Simulation summary

Compound  Space group  Method  Density of states N(E) averaged over approximately EF ± 0.2 eV [states/eV per atom]
Ba4AgZn  P4/mmm  vdW-DF-cx  1.117